DFT results

Silicon substituting for oxygen (site 3 of 4) in Ge1 O4 Sr2 [P2_1/c] (site fraction 1/16) was studied in DFT-HSE06, where its unit-cell parameter a equals 5.917 Å, its b equals 7.720 Å, its c-axis lattice parameter equals 11.82 Å, its mean distance between the dopant and the closest atom equals 1.862 Å and its volume change per atom equals 9.869 %.